Calculated properties

compound & symmetry & case & method & mean density of states in a window of roughly ±0.4 eV centred on E$_F$ [states/eV per atom] \\
\hline
nickel monoboride & No. 15 & aluminum dopant on a boron site, 1 of 16 replaced & HSE06 & 0.314 \\